Computed values

We ran rev-vdW-DF2 on an ordered monolayer of the alcohol C18H38O (R-OH → RO* + H*, R = octadecyl, H* on a surface anion) on uncovered (110) surface of TiO2 with the rutile structure (3.49 molecules per nm², 2 per cell) (remark: this kind of calculation missed its lab check; sensitive to the slab's thickness; protons moved, so the layer isn't quite the equation's product) and found that its SAM thickness (uncoated surface's top atom to molecules' top atom, H atoms excluded) is 14.7 Å.
We ran rev-vdW-DF2 on an ordered monolayer of the phosphonic acid C12H27O3P (R-PO(OH)2 → RPO3* + H2, R = dodecyl) on adsorbate-free Ir(111) surface (5.24 molecules per nm², 1 per cell) (remark: this kind of calculation missed its lab check) and found that its SAM thickness (uncoated surface's top atom to molecules' top atom, H atoms excluded) is 16.6 Å.